| crystal | space group | case | theory | result |
|---|---|---|---|---|
| AgGaO2 | Pna21 | temperature: 300, bands: hse06, carriers: holes, doping: 19 | strained cells' stresses (r²SCAN) | longitudinal (P-wave) modulus fed into AMSET 134 GPa |
| Mn$_{6}$CoRu | Cmmm, #65 | (110) slab | r2SCAN | γ$_{surf}$ 2.31 J/m² |
| AlGeTe3 | P-31m | - | HSE06+D3 | theoretical E$_{g}$ (direct) 1.55 eV; calculated density 5.78 g/cc; ΔE vs. competing phases -18 meV per atom |
| B2 zirconium cobalt | - | (110) slab | r2SCAN | workfunction 3.91 eV |